DFT results

DFT-HSE06 gives N_O near the a-Al2O3/a-InGaZn4O7 interface (z = 2.3 Å into a-Al2O3 (z = 0 at interface 1), bonding neighbors: 4 Al) (remark: one site in one model; this method missed its lab check) an isotropic N-14 hyperfine coupling constant of the atom with the largest spin density, charge state 0 of 24.3 MHz.
DFT-HSE06 predicts that extra N atom at an interstitial site near the amorphous HfO2/amorphous InGaZn4O7 interface (0.6 Å into the amorphous HfO2 from interface 2, bonded to 3 O at charge +5, bonded to 1 Hf + 1 In + 1 O + 1 Zn at charge -1) (remark: one site in one model; its depth differs with its charge; this method missed its lab check) has an isotropic N-14 hyperfine coupling constant of the atom with the largest spin density, charge state +4 of 104.1 MHz.
DFT-HSE06 gives oxygen vacancy with incorporated nitrogen near the interface between amorphous HfO2 and the amorphous SiO2 beneath it (at a depth of 2.0 Å in amorphous HfO2 from interface 1) (remark: one site in one model; the passivant doesn't stay bonded at the defect; this method missed its lab check) an isotropic N-14 hyperfine coupling constant of the atom with the largest spin density, charge state +4 of 17.1 MHz.
DFT-HSE06 predicts that gallium vacancy near the heterointerface of pseudomorphic Al0.5Ga0.5N grown on GaN(0001) (1.0 Å into the GaN from interface 1 (Ga-face (0001) GaN against Al0.5Ga0.5N), site bonded to 4 N) (remark: one site in one model; the defect moves or rebonds away from this site; this method missed its lab check) has an isotropic N-14 hyperfine coupling constant of the atom with the largest spin density, charge state +2 of 68.9 MHz.
DFT-HSE06 predicts that interstitial O near SiO2 on polar GaN faces (0.2 Å into the GaN from interface 1, the Ga face, (0001), of GaN against SiO2, bonded to 2 Ga + 1 N at charge +2, bonded to 3 Ga at charge -2) (remark: one site in one model; this method missed its lab check) has an isotropic N-14 hyperfine coupling constant of the atom with the largest spin density, charge state +2 of 21.5 MHz.
DFT-HSE06 predicts that a Ga vacancy with added 2 H near the interface of Al2SiO5 on GaN(0001) (3.5 Å deep in GaN, interface 1, Ga-face (0001) GaN/Al2SiO5) (remark: one site in one model; this method missed its lab check) has an isotropic N-14 hyperfine coupling constant of the atom with the largest spin density, charge state +3 of 19.7 MHz.
DFT-HSE06 gives a Si dangling bond (backed by three N) with the Si replaced by As, near the interface of Si3N4 on the polar faces of GaN (interface 2, GaN (000-1) (N face)/amorphous Si3N4, d = 1.0 Å into the Si3N4) (remark: one site in one model; this method missed its lab check) an isotropic N-14 hyperfine coupling constant of the atom with the largest spin density, charge state +1 of 25.5 MHz.
DFT-HSE06 gives oxygen vacancy with incorporated nitrogen near the interface between amorphous Al2O3 and the amorphous InGaZnO4 beneath it (at a depth of 2.0 Å in amorphous Al2O3 from interface 2) (remark: one site in one model; the passivant doesn't stay bonded at the defect; its depth differs with its charge; this method missed its lab check) an isotropic N-14 hyperfine coupling constant of the atom with the largest spin density, charge state +4 of 42.1 MHz.
DFT-HSE06 predicts that an O vacancy with 2 neighboring O replaced by 2 N, near the a-La2O3/a-SiO2 interface (at a depth of 1.8 Å in amorphous La2O3 from interface 1) (remark: one site in one model; involves a charge at which two N have bonded as N2 or its anion; the defect moves or rebonds away from this site; this method missed its lab check) has an isotropic N-14 hyperfine coupling constant of the atom with the largest spin density, charge state +5 of 8.2 MHz.